crystal, space group, experiment, method, result
orthorhombic PdAg7, #25, -, PBE, electronic density of states near the Fermi level (within about 0.2 eV) 0.288 states/eV per atom
α-cristobalite SiO2, -, "SiO2 (amorphous): electron mass 0.5 m_e (film, tunnelling effective mass, thermally grown thin oxide, Fowler-Nordheim tunnelling)", PBEsol, average electron effective mass 0.54 m₀